rhombohedral BaCa2V2O8 in R-3, no. 148
functional: r2SCAN
max. phonon frequency: 936 1/cm
highest LO phonon frequency at Γ: 936 1/cm
first moment of the normalized phonon density of states: 362 1/cm
Debye characteristic temperature from the first moment of the phonon spectrum: 694 K
largest gap in the vibrational density of states (VDOS): 316 1/cm
zero-point vibrational energy: 67.3 meV/atom

monoclinic NaY(PO4)F in C2/m, no. 12
functional: r2SCAN
max. phonon frequency: 1177 1/cm
highest LO phonon frequency at Γ: 1177 1/cm
first moment of the normalized phonon density of states: 409 1/cm
Debye characteristic temperature from the first moment of the phonon spectrum: 785 K
largest gap in the vibrational density of states (VDOS): 344 1/cm
zero-point vibrational energy: 76.1 meV/atom

FeSeS in P21/c
functional: r2SCAN
max. phonon frequency: 417 1/cm
highest LO phonon frequency at Γ: 417 1/cm
first moment of the normalized phonon density of states: 268 1/cm
Debye characteristic temperature from the first moment of the phonon spectrum: 515 K
largest gap in the vibrational density of states (VDOS): 0 1/cm
zero-point vibrational energy: 49.9 meV/atom

Na6Pb3P4S16 in R3m
functional: r2SCAN
max. phonon frequency: 569 1/cm
highest LO phonon frequency at Γ: 568 1/cm
first moment of the normalized phonon density of states: 214 1/cm
Debye characteristic temperature from the first moment of the phonon spectrum: 410 K
largest gap in the vibrational density of states (VDOS): 114 1/cm
zero-point vibrational energy: 39.8 meV/atom

rhombohedral YNi3 in R-3m, no. 166
functional: r2SCAN
max. phonon frequency: 302 1/cm
first moment of the normalized phonon density of states: 173 1/cm
Debye characteristic temperature from the first moment of the phonon spectrum: 333 K
largest gap in the vibrational density of states (VDOS): 0 1/cm
zero-point vibrational energy: 32.2 meV/atom
constant-volume specific heat capacity at 298 K: 0.353 J/g·K

rhombohedral Cs2Rb2ZnAs2 in R-3m, no. 166
functional: r2SCAN+rVV10
max. phonon frequency: 343 1/cm
highest LO phonon frequency at Γ: 343 1/cm
first moment of the normalized phonon density of states: 85 1/cm
Debye characteristic temperature from the first moment of the phonon spectrum: 163 K
largest gap in the vibrational density of states (VDOS): 114 1/cm
zero-point vibrational energy: 15.8 meV/atom

orthorhombic BaAl4O7 in Pmn21, no. 31
functional: r2SCAN
max. phonon frequency: 979 1/cm
highest LO phonon frequency at Γ: 979 1/cm
first moment of the normalized phonon density of states: 451 1/cm
Debye characteristic temperature from the first moment of the phonon spectrum: 866 K
largest gap in the vibrational density of states (VDOS): 46 1/cm
zero-point vibrational energy: 84.0 meV/atom

rhombohedral Sr2AgRuO6 in R3, no. 146
functional: r2SCAN
remark: may be too low, without LO-TO splitting
max. phonon frequency: 630 1/cm